Computed values

| Compound | Space group | Case | Functional | Remark | Result |
|---|---|---|---|---|---|
| Cd1 Cu2 Ge1 S4(100) | I-42m | d_slab = 5.5 Å | GGA-PBEsol | - | electron affinity 4.63 eV |
| Ge1 O4 Ti1(001) | P21/c | d_slab = 7.4 Å | HSE | - | theoretical band gap 3.54 eV |
| C1 Ga1 Hf2(11-20) | P63/mmc | d_slab = 8.1 Å | HSE | - | work function 3.11 eV |
| Ga1 In1 Zn1 | P-1 | - | HSE | - | density of states within about 0.4 eV of the Fermi level 0.307 states/eV per atom |
| Cu1 La1 Sr1 Te3(010) | P21/m | d_slab = 4.4 Å | HSE | - | ionization potential 5.64 eV |
| Co4 Fe1 Ni1(11-20) | P3m1 | d_slab = 4.9 Å | r²SCAN | doubtful: the cells may differ in a second way, such as a distortion that only some of them made, so their differences needn't come from the stated change | density of states within about 0.2 eV of the Fermi level 0.776 states/eV per atom; spin polarisation near the Fermi level -63.93 % |
| ZrNAt | Pmmn | - | r2SCAN+D3(BJ) | - | volume 25.3 Å³ per atom |
| ordered Cd0.75Zn0.25S0.25Te0.5Se0.25 | Pm | - | GGA-PBEsol | - | density 5.571 g/cm³; mean distance to the nearest neighbour 2.582 Å; lattice constant a 7.500 Å; lattice constant b 4.285 Å; lattice constant c 7.554 Å; β of the conventional cell 109.3 ° |
| Ca5 Mg4 Y1(101) | P4/mmm | d_slab = 3.8 Å | r²SCAN | - | work function 3.08 eV |
| Al1 Au2 Pd2(101) | I4/mmm | d_slab = 8.6 Å | mBEEF | doubtful: it includes the strain energy of another functional's geometry | surface energy 1.36 J/m² |
| Hf3 Ni2 Si4 | C2/m | - | AM05 | - | density of states within about 0.4 eV of the Fermi level 0.367 states/eV per atom |
| Ir7Al | Fm-3m | Sn substituting for Al, 1 in 4 | r²SCAN | - | substitution energy 2.05 eV |